First-principles data

compound & case & theory & remark & O 1s binding energy shift in the initial-state approximation, relative to the O mean in the pristine film [eV] & ΔE_B(O 1s, initial state) with respect to the same site in the defect-free cell [eV] \\
\hline
low-density amorphous InGaZnO4 (5.53 g/cm³) & O atom (bonded to 1 In, 1 Ga and 1 Zn; 3.30 Å from the defect) at an O vacancy with one H 2.7 Å away (charge -1; as H on metal; the missing O was bonded to 2 In and 1 Zn; the metals nearest to the vacant site are Zn at 1.7 Å, In at 1.7 Å, In at 2.3 Å, Zn at 3.2 Å and In at 3.3 Å) & DFT (r2SCAN) & not checked against measurements; a learned potential made the glass; metals trap two of the electrons, and in HSE06 such forms are almost never as stable as charge +1; without the cell's charged background, about 0.2 eV higher per unit of positive charge; with the core hole its sign may differ & -0.31 & -0.13 \\
a-InGaZnO (In:Ga:Zn = 3:2:1) & O atom (bonded to 2 In and 1 Ga; 3.64 Å from the defect) at interstitial H (charge +1; as a hydroxyl; nearest metals Zn at 2.3 Å, In at 2.4 Å, In at 2.6 Å, In at 2.7 Å and In at 3.5 Å) & DFT (r2SCAN) & not checked against measurements; a learned potential made the glass; without the cell's charged background, about 0.2 eV higher per unit of positive charge; with the core hole its sign may differ & 0.01 & 0.18 \\
a-InGaZnO (In:Ga:Zn = 1:3:6) & O atom (bonded to 2 In and 2 Zn; 2.85 Å from the defect) at an O vacancy (charge +2; the missing O was bonded to 1 In and 3 Zn; nearest metals Zn at 2.2 Å, Zn at 2.2 Å, Zn at 2.3 Å, In at 2.4 Å and Zn at 3.0 Å) & DFT (r2SCAN) & not checked against measurements; a learned potential made the glass; includes a lasting rearrangement of the glass; without the cell's charged background, about 0.2 eV higher per unit of positive charge; with the core hole its sign may differ & 0.04 & 0.38 \\
In-Ga-O in the amorphous phase (In:Ga at. ratio 2:1) & O atom (bonded to 2 In and 1 Ga; 3.77 Å from the defect) at an O vacancy holding two H (charge +2; as one H on metal and a hydroxyl; the missing O was bonded to 2 In and 2 Ga; nearest metals Ga at 1.8 Å, Ga at 1.9 Å, In at 2.7 Å, In at 3.2 Å and Ga at 3.5 Å) & DFT (r2SCAN) & not checked against measurements; a learned potential made the glass; includes a lasting rearrangement of the glass; without the cell's charged background, about 0.2 eV higher per unit of positive charge; with the core hole its sign may differ & 0.60 & 0.22 \\
In-Zn-O in the amorphous phase (In:Zn at. ratio 1:2) & O atom (bonded to 1 In and 3 Zn; 3.22 Å from the defect) at an O vacancy holding two H (charge +2; as one H on metal and a hydroxyl; the missing O was bonded to 2 In and 1 Zn; nearest metals Zn at 1.9 Å, In at 2.0 Å, In at 2.0 Å, In at 3.2 Å and Zn at 3.9 Å) & DFT (r2SCAN) & not checked against measurements; a learned potential made the glass; without the cell's charged background, about 0.2 eV higher per unit of positive charge; with the core hole its sign may differ & 0.37 & 0.21 \\
a-InGaZnO (In:Ga:Zn = 1:4:1) & O atom (bonded to 3 Ga; 3.70 Å from the defect) at interstitial H (charge -1; as H on metal; nearest metals Ga at 1.7 Å, Zn at 1.9 Å, Ga at 2.5 Å, Ga at 2.6 Å and Ga at 3.2 Å) & DFT (r2SCAN) & not checked against measurements; a learned potential made the glass; usually not the lowest form at this charge; without the cell's charged background, about 0.2 eV higher per unit of positive charge; with the core hole its sign may differ & 0.35 & -0.07 \\
a-InGaZnO (In:Ga:Zn = 1:2:1) & O atom (bonded to 2 Ga and 1 Zn; 3.01 Å from the defect) at an O vacancy (charge 0; the missing O was bonded to 2 In, 1 Ga and 1 Zn; nearest metals Zn at 1.7 Å, In at 2.1 Å, In at 2.1 Å, Ga at 2.5 Å and In at 3.3 Å) & DFT (r2SCAN) & not checked against measurements; a learned potential made the glass; with the core hole its sign may differ & -0.22 & -0.15 \\
a-InGaZnO (In:Ga:Zn = 2:1:2) & O atom (bonded to 2 In and 2 Zn; 3.34 Å from the defect) at interstitial H (charge +1; as a hydroxyl; nearest metals Zn at 2.4 Å, In at 2.7 Å, In at 2.7 Å, In at 2.8 Å and Zn at 2.9 Å) & DFT (r2SCAN) & not checked against measurements; a learned potential made the glass; without the cell's charged background, about 0.2 eV higher per unit of positive charge; with the core hole its sign may differ & -0.02 & -0.10 \\
amorphous In-Ga-Zn oxide (In:Ga:Zn = 4:1:1) & O atom (bonded to 1 In, 1 Ga and 1 Zn; 3.85 Å from the defect) at an O vacancy (charge +2; the missing O was bonded to 2 In and 1 Ga; nearest metals In at 2.3 Å, Ga at 2.6 Å, In at 2.8 Å, Zn at 3.0 Å and In at 3.8 Å) & DFT (r2SCAN) & not checked against measurements; a learned potential made the glass; without the cell's charged background, about 0.2 eV higher per unit of positive charge; with the core hole its sign may differ & 0.28 & -0.05 \\
amorphous Ga-Zn oxide (Ga:Zn = 5:1) & O atom (bonded to 2 Ga and 1 Zn; 3.99 Å from the defect) at interstitial H (charge +1; as a hydroxyl; nearest metals Ga at 2.3 Å, Ga at 2.4 Å, Ga at 2.6 Å, Zn at 2.6 Å and Ga at 3.1 Å) & DFT (r2SCAN) & not checked against measurements; a learned potential made the glass; without the cell's charged background, about 0.2 eV higher per unit of positive charge; with the core hole its sign may differ & 0.05 & 0.02 \\
Ga-Zn-O in the amorphous phase (Ga:Zn at. ratio 1:5) & O atom (bonded to 4 Zn; 3.13 Å from the defect) at interstitial H (charge -1; as a hydroxyl; nearest metals Zn at 2.3 Å, Zn at 2.4 Å, Zn at 2.5 Å, Ga at 2.5 Å and Zn at 2.7 Å) & DFT (r2SCAN) & not checked against measurements; a learned potential made the glass; metals trap two of the electrons, and in HSE06 such forms are almost never as stable as charge +1; includes a lasting rearrangement of the glass; without the cell's charged background, about 0.2 eV higher per unit of positive charge; with the core hole its sign may differ & -0.12 & -0.67 \\
a-InGaZnO (In:Ga:Zn = 3:1:2) & O atom (bonded to 1 In, 1 Ga and 2 Zn; 2.99 Å from the defect) at an O vacancy (charge 0; the missing O was bonded to 1 In and 2 Zn; nearest metals Zn at 1.7 Å, Zn at 1.8 Å, In at 1.8 Å, In at 3.2 Å and Ga at 3.5 Å) & DFT (r2SCAN) & not checked against measurements; a learned potential made the glass; with the core hole its sign may differ & 0.53 & 0.14 \\
amorphous In-Zn oxide (In:Zn = 1:3) & O atom (bonded to 1 In and 3 Zn; 3.03 Å from the defect) at an O vacancy holding one H (charge -1; as H on metal; the missing O was bonded to 1 In and 3 Zn; nearest metals Zn at 1.5 Å, Zn at 1.9 Å, In at 2.2 Å, Zn at 2.7 Å and Zn at 2.9 Å) & DFT (r2SCAN) & not checked against measurements; a learned potential made the glass; it may ionize in a larger cell; metals trap two of the electrons, and in HSE06 such forms are almost never as stable as charge +1; without the cell's charged background, about 0.2 eV higher per unit of positive charge; with the core hole its sign may differ & -0.05 & -0.30 \\
amorphous In-Ga oxide (In:Ga = 1:5) & O atom (bonded to 3 Ga; 2.58 Å from the defect) at interstitial H (charge -1; as H on metal; nearest metals In at 1.8 Å, Ga at 2.5 Å, Ga at 2.7 Å, Ga at 2.9 Å and Ga at 3.0 Å) & DFT (r2SCAN) & not checked against measurements; a learned potential made the glass; usually not the lowest form at this charge; without the cell's charged background, about 0.2 eV higher per unit of positive charge; with the core hole its sign may differ & 0.66 & 0.04 \\
Ga-Zn-O in the amorphous phase (Ga:Zn at. ratio 2:1) & O atom (bonded to 2 Ga and 1 Zn; 2.38 Å from the defect) at interstitial H (charge -1; as H on metal; nearest metals Ga at 1.6 Å, Zn at 2.1 Å, Ga at 2.3 Å, Ga at 2.9 Å and Ga at 3.1 Å) & DFT (r2SCAN) & not checked against measurements; a learned potential made the glass; usually not the lowest form at this charge; includes a lasting rearrangement of the glass; without the cell's charged background, about 0.2 eV higher per unit of positive charge; with the core hole its sign may differ & -0.53 & -0.28 \\
In-Ga-O in the amorphous phase (In:Ga at. ratio 1:2) & O atom (bonded to 3 Ga; 2.92 Å from the defect) at an O vacancy (charge +2; the missing O was bonded to 1 In and 2 Ga; nearest metals Ga at 2.4 Å, In at 2.5 Å, Ga at 2.5 Å, In at 3.1 Å and Ga at 3.6 Å) & DFT (r2SCAN) & not checked against measurements; a learned potential made the glass; includes a lasting rearrangement of the glass; without the cell's charged background, about 0.2 eV higher per unit of positive charge; with the core hole its sign may differ & -0.09 & -0.16 \\